First-principles data

## non-crystalline In–Ga–Zn oxide with [In]:[Ga]:[Zn] = 2:1:2, Zn atom (bonded to 4 O; 3.87 Å from the defect) at interstitial H (charge +1; as a hydroxyl; nearest metals In at 2.5 Å, Ga at 2.7 Å, In at 2.7 Å, In at 2.9 Å and Ga at 2.9 Å)
LAK on r2SCAN geometries results
remark: such values missed their lab check; a learned potential made the glass
quadrupole coupling C_Q of ⁶⁷Zn: 15.2 MHz

## amorphous gallium zinc oxide with an atomic Ga:Zn ratio of 2:1, Zn atom (bonded to 4 O at 1.89 to 2.06 Å), defect-free, quenched sample 2
HSE06 on r2SCAN geometries results
remark: such values missed their lab check; a learned potential made the glass
quadrupole coupling C_Q of ⁶⁷Zn: 24.0 MHz

## InGaZnO$_4$ (amorphous), Zn atom (bonded to 4 O; 3.37 Å from the defect) at an O vacancy holding one H (charge +1; as H on metal; the missing O was bonded to 1 Ga and 2 Zn; nearest metals Zn at 1.9 Å, Zn at 2.1 Å, Ga at 2.1 Å, Zn at 2.8 Å and In at 3.3 Å)
HSE06 on r2SCAN geometries results
remark: such values missed their lab check; a learned potential made the glass; includes a lasting rearrangement of the glass; the sign means little, as η is near 1
quadrupole coupling C_Q of ⁶⁷Zn: -21.1 MHz

## non-crystalline In–Ga–Zn oxide with [In]:[Ga]:[Zn] = 5:1:6, Zn atom (bonded to 4 O at 1.91 to 1.97 Å), defect-free, quenched sample 2
r2SCAN with semicore states results
remark: such values missed their lab check; a learned potential made the glass
quadrupole coupling C_Q of ⁶⁷Zn: -17.7 MHz

## amorphous indium zinc oxide with an atomic In:Zn ratio of 1:2, Zn atom (bonded to 4 O; 3.50 Å from the defect) at an O vacancy holding one H (charge +1; as H on metal; the missing O was bonded to 4 In; nearest metals In at 1.9 Å, In at 2.2 Å, In at 2.5 Å, Zn at 2.9 Å and In at 2.9 Å)
r²SCAN results
remark: such values missed their lab check; a learned potential made the glass
quadrupole coupling C_Q of ⁶⁷Zn: -14.9 MHz
field-gradient asymmetry η: 0.86

## non-crystalline In–Ga–Zn oxide with [In]:[Ga]:[Zn] = 2:1:1, Zn atom (bonded to 4 O; 4.00 Å from the defect) at an O vacancy holding one H (charge -1; as H on metal; the missing O was bonded to 2 In and 2 Zn; nearest metals Zn at 1.5 Å, Zn at 2.1 Å, In at 2.5 Å, In at 2.5 Å and In at 2.9 Å)
LAK on r2SCAN geometries results
remark: such values missed their lab check; a learned potential made the glass; it may ionize in a larger cell; metals trap two of the electrons, and in HSE06 such forms are almost never as stable as charge +1; includes a lasting rearrangement of the glass
quadrupole coupling C_Q of ⁶⁷Zn: -17.6 MHz

## non-crystalline In–Ga–Zn oxide with [In]:[Ga]:[Zn] = 1:1:4, Zn atom (bonded to 4 O at 1.98 to 2.08 Å), defect-free, quenched sample 1
HSE06 on r2SCAN geometries results
remark: such values missed their lab check; a learned potential made the glass
quadrupole coupling C_Q of ⁶⁷Zn: 36.5 MHz

## non-crystalline In–Ga–Zn oxide with [In]:[Ga]:[Zn] = 3:1:2, Zn atom (bonded to 4 O; 2.92 Å from the defect) at interstitial H (charge -1; as a hydroxyl; nearest metals Zn at 2.5 Å, Ga at 2.6 Å, Zn at 2.6 Å, Zn at 2.6 Å and In at 2.7 Å)
LAK on r2SCAN geometries results
remark: such values missed their lab check; a learned potential made the glass; it may ionize in a larger cell; metals trap two of the electrons, and in HSE06 such forms are almost never as stable as charge +1; includes a lasting rearrangement of the glass
quadrupole coupling C_Q of ⁶⁷Zn: 28.1 MHz

## non-crystalline In–Ga–Zn oxide with [In]:[Ga]:[Zn] = 1:1:2, Zn atom (bonded to 4 O; 3.90 Å from the defect) at an O vacancy holding one H (charge -1; as H on metal; the missing O was bonded to 1 In, 1 Ga and 2 Zn; nearest metals In at 1.7 Å, In at 2.1 Å, Zn at 2.2 Å, Ga at 2.7 Å and Zn at 3.2 Å)
r²SCAN results
remark: such values missed their lab check; a learned potential made the glass; metals trap two of the electrons, and in HSE06 such forms are almost never as stable as charge +1; includes a lasting rearrangement of the glass
quadrupole coupling C_Q of ⁶⁷Zn: 14.8 MHz
field-gradient asymmetry η: 0.82

## amorphous In-Ga-Zn oxide (In:Ga:Zn = 5:1:3), Zn atom (bonded to 5 O at 1.98 to 2.17 Å), defect-free, quenched sample 2
LAK on r2SCAN geometries results
remark: such values missed their lab check; a learned potential made the glass
quadrupole coupling C_Q of ⁶⁷Zn: 19.4 MHz

## non-crystalline In–Ga–Zn oxide with [In]:[Ga]:[Zn] = 1:3:2, Zn atom (bonded to 4 O; 3.11 Å from the defect) at an O vacancy holding one H (charge -1; as H on metal; the missing O was bonded to 2 Ga and 1 Zn; nearest metals Zn at 1.2 Å, Ga at 1.8 Å, Ga at 2.2 Å, Zn at 3.1 Å and Zn at 3.6 Å)
r²SCAN results
remark: such values missed their lab check; a learned potential made the glass; metals trap two of the electrons, and in HSE06 such forms are almost never as stable as charge +1; includes a lasting rearrangement of the glass
quadrupole coupling C_Q of ⁶⁷Zn: 27.8 MHz
field-gradient asymmetry η: 0.86

## amorphous indium zinc oxide with an atomic In:Zn ratio of 1:1, Zn atom (bonded to 4 O; 3.08 Å from the defect) at interstitial H (charge -1; as H on metal; nearest metals In at 1.8 Å, Zn at 2.3 Å, Zn at 2.7 Å, Zn at 2.9 Å and Zn at 3.0 Å)
r²SCAN results
remark: such values missed their lab check; a learned potential made the glass; usually not the lowest form at this charge; includes a lasting rearrangement of the glass
quadrupole coupling C_Q of ⁶⁷Zn: -25.0 MHz
field-gradient asymmetry η: 0.85

## non-crystalline In–Ga–Zn oxide with [In]:[Ga]:[Zn] = 1:3:6, Zn atom (bonded to 4 O; 3.46 Å from the defect) at an O vacancy holding one H (charge -1; as H on metal; the missing O was bonded to 1 In, 1 Ga and 2 Zn; nearest metals Ga at 1.9 Å, Zn at 2.0 Å, Zn at 2.3 Å, In at 2.9 Å and Zn at 3.5 Å)
r²SCAN results
remark: such values missed their lab check; a learned potential made the glass; it may ionize in a larger cell; metals trap two of the electrons, and in HSE06 such forms are almost never as stable as charge +1
quadrupole coupling C_Q of ⁶⁷Zn: 19.7 MHz
field-gradient asymmetry η: 0.26

## amorphous indium zinc oxide with an atomic In:Zn ratio of 1:5, Zn atom (bonded to 4 O at 1.92 to 2.11 Å), defect-free, quenched sample 1
r²SCAN results
remark: such values missed their lab check; a learned potential made the glass
quadrupole coupling C_Q of ⁶⁷Zn: 29.8 MHz
field-gradient asymmetry η: 0.32

## amorphous In-Zn oxide (In:Zn = 1:3), Zn atom (bonded to 4 O; 2.47 Å from the defect) at interstitial H (charge +1; as a hydroxyl; nearest metals Zn at 2.3 Å, Zn at 2.3 Å, Zn at 2.5 Å, Zn at 2.5 Å and In at 2.6 Å)
HSE06 on r2SCAN geometries results
remark: such values missed their lab check; a learned potential made the glass
quadrupole coupling C_Q of ⁶⁷Zn: 16.0 MHz

## non-crystalline In–Ga–Zn oxide with [In]:[Ga]:[Zn] = 4:2:3, Zn atom (with a share of the trapped electrons; neighbours O at 1.94, 2.11 and 2.11 Å; nearest metal Ga at 2.46 Å; 4.82 Å from the defect) at interstitial H (charge -1; as a hydroxyl; nearest metals In at 2.3 Å, In at 2.5 Å, Zn at 2.5 Å, In at 2.6 Å and In at 2.8 Å)
r²SCAN results
remark: such values missed their lab check; a learned potential made the glass; metals trap two of the electrons, and in HSE06 such forms are almost never as stable as charge +1; the sign means little, as η is near 1
quadrupole coupling C_Q of ⁶⁷Zn: -21.9 MHz
field-gradient asymmetry η: 0.91